Computed values

crystal & space group & theory & result \\
\hline
Ni2Zn3 & R-3m & r²SCAN & imaginary dielectric function ε$_{2}$ (interband only) at 3 eV 12; imaginary dielectric function ε$_{2}$ (interband only) at 5 eV 7.0 \\
Ca2Rh5Ga2Si & P4/mbm & r²SCAN & imaginary dielectric function ε$_{2}$ (interband only) at 3 eV 11; imaginary dielectric function ε$_{2}$ (interband only) at 5 eV 8.2 \\
monoclinic Be$_{2}$Lu$_{3}$Si$_{4}$ & C2/m & r²SCAN & imaginary dielectric function ε$_{2}$ (interband only) at 3 eV 13; imaginary dielectric function ε$_{2}$ (interband only) at 5 eV 12 \\
cubic RhRuZrHf & F$\bar{4}$3m & r²SCAN & imaginary dielectric function ε$_{2}$ (interband only) at 3 eV 14; imaginary dielectric function ε$_{2}$ (interband only) at 5 eV 15 \\
tetragonal ZnNi$_{5}$Mg$_{2}$B$_{2}$ & P4/mbm & r²SCAN & imaginary dielectric function ε$_{2}$ (interband only) at 0.5 eV 82; imaginary dielectric function ε$_{2}$ (interband only) at 0.75 eV 51; imaginary dielectric function ε$_{2}$ (interband only) at 1 eV 47; imaginary dielectric function ε$_{2}$ (interband only) at 1.25 eV 28; imaginary dielectric function ε$_{2}$ (interband only) at 1.5 eV 22; imaginary dielectric function ε$_{2}$ (interband only) at 2 eV 16 \\
orthorhombic NiAsP & Pmn2$_{1}$ & r²SCAN & imaginary dielectric function ε$_{2}$ (interband only) at 0.5 eV 14; imaginary dielectric function ε$_{2}$ (interband only) at 0.75 eV 12; imaginary dielectric function ε$_{2}$ (interband only) at 1 eV 13; imaginary dielectric function ε$_{2}$ (interband only) at 1.25 eV 23; imaginary dielectric function ε$_{2}$ (interband only) at 1.5 eV 24; imaginary dielectric function ε$_{2}$ (interband only) at 2 eV 31 \\
SrY3Rh8 & R3m & r²SCAN & imaginary dielectric function ε$_{2}$ (interband only) at 3 eV 15; imaginary dielectric function ε$_{2}$ (interband only) at 5 eV 7.3 \\
trigonal FeMnSi & P3m1 & r²SCAN & imaginary dielectric function ε$_{2}$ (interband only) at 0.5 eV 27; imaginary dielectric function ε$_{2}$ (interband only) at 0.75 eV 25; imaginary dielectric function ε$_{2}$ (interband only) at 1 eV 29; imaginary dielectric function ε$_{2}$ (interband only) at 1.25 eV 28; imaginary dielectric function ε$_{2}$ (interband only) at 1.5 eV 27; imaginary dielectric function ε$_{2}$ (interband only) at 2 eV 22 \\
orthorhombic InPtCa & Pnma & r²SCAN & imaginary dielectric function ε$_{2}$ (interband only) at 0.5 eV 55; imaginary dielectric function ε$_{2}$ (interband only) at 0.75 eV 45; imaginary dielectric function ε$_{2}$ (interband only) at 1 eV 30; imaginary dielectric function ε$_{2}$ (interband only) at 1.25 eV 20; imaginary dielectric function ε$_{2}$ (interband only) at 1.5 eV 16; imaginary dielectric function ε$_{2}$ (interband only) at 2 eV 12 \\
orthorhombic Zn$_{2}$Rh$_{3}$Ta & Cmmm & r²SCAN & imaginary dielectric function ε$_{2}$ (interband only) at 0.5 eV 44; imaginary dielectric function ε$_{2}$ (interband only) at 0.75 eV 35; imaginary dielectric function ε$_{2}$ (interband only) at 1 eV 30; imaginary dielectric function ε$_{2}$ (interband only) at 1.25 eV 23; imaginary dielectric function ε$_{2}$ (interband only) at 1.5 eV 20; imaginary dielectric function ε$_{2}$ (interband only) at 2 eV 19 \\
tetragonal In$_{4}$Sc & I4/m & r²SCAN & imaginary dielectric function ε$_{2}$ (interband only) at 0.5 eV 106; imaginary dielectric function ε$_{2}$ (interband only) at 0.75 eV 85; imaginary dielectric function ε$_{2}$ (interband only) at 1 eV 57; imaginary dielectric function ε$_{2}$ (interband only) at 1.25 eV 44; imaginary dielectric function ε$_{2}$ (interband only) at 1.5 eV 32; imaginary dielectric function ε$_{2}$ (interband only) at 2 eV 30 \\
HfRh4Zn3 & R-3m & r²SCAN & imaginary dielectric function ε$_{2}$ (interband only) at 3 eV 15; imaginary dielectric function ε$_{2}$ (interband only) at 5 eV 9.0 \\
tetragonal AlLaSi & I4$_{1}$md & r²SCAN & imaginary dielectric function ε$_{2}$ (interband only) at 0.5 eV 82; imaginary dielectric function ε$_{2}$ (interband only) at 0.75 eV 45; imaginary dielectric function ε$_{2}$ (interband only) at 1 eV 30; imaginary dielectric function ε$_{2}$ (interband only) at 1.25 eV 29; imaginary dielectric function ε$_{2}$ (interband only) at 1.5 eV 24; imaginary dielectric function ε$_{2}$ (interband only) at 2 eV 14 \\
hexagonal In$_{3}$Ir$_{2}$Mg$_{3}$ & P$\bar{6}$2m & r²SCAN & imaginary dielectric function ε$_{2}$ (interband only) at 0.5 eV 53; imaginary dielectric function ε$_{2}$ (interband only) at 0.75 eV 65; imaginary dielectric function ε$_{2}$ (interband only) at 1 eV 46; imaginary dielectric function ε$_{2}$ (interband only) at 1.25 eV 52; imaginary dielectric function ε$_{2}$ (interband only) at 1.5 eV 36; imaginary dielectric function ε$_{2}$ (interband only) at 2 eV 14 \\
Rh4PdIn5 & P4/mmm & r²SCAN & imaginary dielectric function ε$_{2}$ (interband only) at 3 eV 9.4; imaginary dielectric function ε$_{2}$ (interband only) at 5 eV 9.0 \\
tetragonal Bi$_{2}$SnLa$_{4}$Te & I$\bar{4}$m2 & r²SCAN+rVV10 & imaginary dielectric function ε$_{2}$ (interband only) at 3 eV 11; imaginary dielectric function ε$_{2}$ (interband only) at 5 eV 8.1 \\
tetragonal IrMg$_{2}$ & I4/mcm & r²SCAN & imaginary dielectric function ε$_{2}$ (interband only) at 0.5 eV 20; imaginary dielectric function ε$_{2}$ (interband only) at 0.75 eV 14; imaginary dielectric function ε$_{2}$ (interband only) at 1 eV 11; imaginary dielectric function ε$_{2}$ (interband only) at 1.25 eV 9.5; imaginary dielectric function ε$_{2}$ (interband only) at 1.5 eV 12; imaginary dielectric function ε$_{2}$ (interband only) at 2 eV 11 \\
hexagonal TiZrSbP & P$\bar{6}$m2 & r²SCAN & imaginary dielectric function ε$_{2}$ (interband only) at 3 eV 19; imaginary dielectric function ε$_{2}$ (interband only) at 5 eV 8.9 \\
tetragonal ZnAu$_{2}$Mg$_{2}$ & P4/mbm & r²SCAN & imaginary dielectric function ε$_{2}$ (interband only) at 0.5 eV 66; imaginary dielectric function ε$_{2}$ (interband only) at 0.75 eV 72; imaginary dielectric function ε$_{2}$ (interband only) at 1 eV 44; imaginary dielectric function ε$_{2}$ (interband only) at 1.25 eV 25; imaginary dielectric function ε$_{2}$ (interband only) at 1.5 eV 15; imaginary dielectric function ε$_{2}$ (interband only) at 2 eV 7.1 \\
hexagonal Al$_{3}$RhSr$_{2}$ & P6$_{3}$/mmc & r²SCAN & imaginary dielectric function ε$_{2}$ (interband only) at 3 eV 11; imaginary dielectric function ε$_{2}$ (interband only) at 5 eV 5.6 \\
hexagonal Pd$_{9}$LaSr$_{2}$ & P6$_{3}$/mmc & r²SCAN & imaginary dielectric function ε$_{2}$ (interband only) at 0.5 eV 49; imaginary dielectric function ε$_{2}$ (interband only) at 0.75 eV 30; imaginary dielectric function ε$_{2}$ (interband only) at 1 eV 33; imaginary dielectric function ε$_{2}$ (interband only) at 1.25 eV 29; imaginary dielectric function ε$_{2}$ (interband only) at 1.5 eV 27; imaginary dielectric function ε$_{2}$ (interband only) at 2 eV 20 \\
tetragonal SnY$_{2}$CaN & P4/mmm & r²SCAN & imaginary dielectric function ε$_{2}$ (interband only) at 0.5 eV 13; imaginary dielectric function ε$_{2}$ (interband only) at 0.75 eV 13; imaginary dielectric function ε$_{2}$ (interband only) at 1 eV 13; imaginary dielectric function ε$_{2}$ (interband only) at 1.25 eV 9.9; imaginary dielectric function ε$_{2}$ (interband only) at 1.5 eV 8.9; imaginary dielectric function ε$_{2}$ (interband only) at 2 eV 8.7 \\
U2SbN2 & I4/mmm & r²SCAN & imaginary dielectric function ε$_{2}$ (interband only) at 0.5 eV 18; imaginary dielectric function ε$_{2}$ (interband only) at 0.75 eV 17; imaginary dielectric function ε$_{2}$ (interband only) at 1 eV 17; imaginary dielectric function ε$_{2}$ (interband only) at 1.25 eV 17; imaginary dielectric function ε$_{2}$ (interband only) at 1.5 eV 13; imaginary dielectric function ε$_{2}$ (interband only) at 2 eV 13 \\
orthorhombic CuPd$_{4}$W & Pmmm & r²SCAN & imaginary dielectric function ε$_{2}$ (interband only) at 3 eV 20; imaginary dielectric function ε$_{2}$ (interband only) at 5 eV 6.0 \\
monoclinic GaZn$_{6}$AuBa$_{2}$ & C2/m & r²SCAN & imaginary dielectric function ε$_{2}$ (interband only) at 3 eV 12; imaginary dielectric function ε$_{2}$ (interband only) at 5 eV 4.0 \\
hexagonal Ni$_{4}$FeLa & P$\bar{6}$m2 & r²SCAN & imaginary dielectric function ε$_{2}$ (interband only) at 3 eV 12; imaginary dielectric function ε$_{2}$ (interband only) at 5 eV 6.8 \\
Y2RhAuC & P4/mmm & r²SCAN & imaginary dielectric function ε$_{2}$ (interband only) at 0.5 eV 49; imaginary dielectric function ε$_{2}$ (interband only) at 0.75 eV 19; imaginary dielectric function ε$_{2}$ (interband only) at 1 eV 16; imaginary dielectric function ε$_{2}$ (interband only) at 1.25 eV 16; imaginary dielectric function ε$_{2}$ (interband only) at 1.5 eV 16; imaginary dielectric function ε$_{2}$ (interband only) at 2 eV 14 \\
tetragonal Mo$_{2}$Ta & I4/mmm & r²SCAN & imaginary dielectric function ε$_{2}$ (interband only) at 0.5 eV 42; imaginary dielectric function ε$_{2}$ (interband only) at 0.75 eV 37; imaginary dielectric function ε$_{2}$ (interband only) at 1 eV 42; imaginary dielectric function ε$_{2}$ (interband only) at 1.25 eV 35; imaginary dielectric function ε$_{2}$ (interband only) at 1.5 eV 30; imaginary dielectric function ε$_{2}$ (interband only) at 2 eV 24 \\
Pt3Cu2 & P-3m1 & r²SCAN & imaginary dielectric function ε$_{2}$ (interband only) at 3 eV 11; imaginary dielectric function ε$_{2}$ (interband only) at 5 eV 5.0 \\
tetragonal Ga$_{2}$Fe$_{4}$Mn$_{2}$C & P4/mmm & r²SCAN & imaginary dielectric function ε$_{2}$ (interband only) at 3 eV 12; imaginary dielectric function ε$_{2}$ (interband only) at 5 eV 9.4 \\
Th2CoC & Cmcm & r²SCAN & imaginary dielectric function ε$_{2}$ (interband only) at 3 eV 13; imaginary dielectric function ε$_{2}$ (interband only) at 5 eV 8.6 \\
orthorhombic Ni$_{6}$GeB$_{2}$ & Immm & r²SCAN & imaginary dielectric function ε$_{2}$ (interband only) at 3 eV 9.3; imaginary dielectric function ε$_{2}$ (interband only) at 5 eV 8.1 \\